Computed values

Crystal  System  Functional  Remark  Quadrupole coupling C_Q of ¹⁷O [MHz]
amorphous phase of InGaZnO$_{4}$ (270 K/ps quench)  O atom (bonded to 1 In and 2 Ga; 2.77 Å from the defect) at an O vacancy holding one H (charge -1; as H on metal; the missing O was bonded to 1 In, 1 Ga and 2 Zn; nearest metals Zn at 1.8 Å, In at 2.0 Å, Ga at 2.2 Å, Zn at 2.3 Å and In at 3.4 Å)  LAK on r2SCAN geometries  such values missed their lab check; a learned potential made the glass; it may ionize in a larger cell; metals trap two of the electrons, and in HSE06 such forms are almost never as stable as charge +1; includes a lasting rearrangement of the glass  5.16